DFT results

Crystal; Space group; System; Functional; Remark; Result
orthorhombic Mg14GaSn; Amm2; -; LAK; -; N(E) within ~0.4 eV of E_F 0.347 states/eV per atom
tetragonal Zr4CoPt; P4/mcc; -; HSE12+SOC; -; N(E) within ~0.4 eV of E_F 0.735 states/eV per atom
Na2CdSnBr6; R3; -; HSE; -; "computed widest band gap in the vicinity of the Fermi level 2.994 eV; computed occupied-unoccupied gap 2.994 eV"
monoclinic V2O5; C2/m; N_O (3-fold site), 1 in 20; r²SCAN; -; substitutional energy 4.67 eV
NaBC; P63/mmc; -; optB88-vdW; -; computed band-gap energy 0.82 eV
trigonal Zr3S3Se2Te; P3m1; -; optB88-vdW; -; N(E) within ~0.4 eV of E_F 0.237 states/eV per atom
tetragonal BeCdGe2As4; I-4; -; WC; doubtful: it includes the strain energy of another functional's geometry; ΔE_f -0.07 eV atom⁻¹
orthorhombic ordered Cs0.5Rb0.5BrF; Cmcm; -; HSE; -; B_0 18 GPa